{"formula": "In–P bond oxidation in In(OH)2(H2O)-PH2 (InP cluster model) by aqueous H2O2", "case": "3 further explicit waters, etchant at 1 mol/L, multistep oxidation", "xc": "PBE0-D3(BJ)/SMD//B3LYP-D4", "remark": "this method missed its lab check; the metal has fewer neighbors than in many solids, so may react far more easily than its film; the metal may hold too few waters; ωB97M-V's barriers on metals are below measured ones", "ΔG‡(25 °C, largest rise from reactants or any earlier minimum) [kJ/mol]": 109.5, "log10 of the pseudo-first-order Eyring rate constant per bond in s⁻¹ at 25 °C and 1 mol/L etchant": -6.4}
{"formula": "the aqueous cleavage of the Ti-N bond of Ti(NH2)3-NHTi(NH2)3 (a cluster model of a nitrogen-rich nitride of Ti) by H3PO4", "case": "3 further explicit waters, etchant at 1 mol/L, a path on which the metal first binds the new group", "xc": "LC-ωPBE-D3(BJ)/SMD//B3LYP-D4", "remark": "this method missed its lab check; rough, as its top isn't a saddle; the metal has fewer neighbors than in many solids, so may react far more easily than its film; the metal may hold too few waters; ωB97M-V's barriers on metals are below measured ones; forms with a further bridge, which can be much lower, were left out", "ΔG‡(25 °C, largest rise from reactants or any earlier minimum) [kJ/mol]": 54.3, "log10 of the pseudo-first-order Eyring rate constant per bond in s⁻¹ at 25 °C and 1 mol/L etchant": 3.3}
{"formula": "aqueous cleavage of the Si-O bond of Si(OSiH3)2(OH)-OSiH3 (a cluster model of SiO2) by water (helped by acetic acid)", "case": "3 further explicit waters, etchant at 1 mol/L, associative path", "xc": "ωB97M-V/C-PCM//B3LYP-D4", "remark": "this method missed its lab check", "ΔG‡(25 °C, largest rise from reactants or any earlier minimum) [kJ/mol]": 90.3, "log10 of the pseudo-first-order Eyring rate constant per bond in s⁻¹ at 25 °C and 1 mol/L etchant": -3.0}
{"formula": "wet-etch step in which NH3 in water breaks the Ge-O bond of the GeO2 cluster model Ge(OH)3-OGe(OH)3", "case": "3 further explicit waters, etchant at 1 mol/L, associative path", "xc": "LC-ωPBE-D3(BJ)/SMD//B3LYP-D4", "remark": "this method missed its lab check", "ΔG‡(25 °C, largest rise from reactants or any earlier minimum) [kJ/mol]": 60.5, "log10 of the pseudo-first-order Eyring rate constant per bond in s⁻¹ at 25 °C and 1 mol/L etchant": 2.2}